Task: estimate the DFT (r2SCAN) result for a Zn atom (neighbours O at 1.96, 2.04 and 2.35 Å; H at 1.60 Å; nearest metal Ga at 2.64 Å; 1.6 Å from the defect) at an O vacancy holding one H (charge -1; as H on metal; the missing O was bonded to 1 Ga and 3 Zn; nearest metals Ga at 1.5 Å, Zn at 1.7 Å, Zn at 1.8 Å, Zn at 2.0 Å and Ga at 3.3 Å) in gallium zinc oxide (amorphous, 1 Ga per 1 Zn) (remark: such values missed their lab check; a learned potential made the glass; metals trap two of the electrons, and in HSE06 such forms are almost never as stable as charge +1).
Answer: quadrupole coupling C_Q of ⁶⁷Zn -27.3 MHz and field-gradient asymmetry η 0.71

Task: estimate the ωB97M-V/C-PCM//B3LYP-D4 with no outer waters and a literature proton hydration energy result for the aqueous equilibrium C7H6NO4⁺ ⇌ C7H5NO4 + H⁺ (ligand, in any protonation state: dipicolinate) (remark: the same calculation in ωB97M-V/SMD missed its lab check).
Answer: pKa at 25 °C -7.6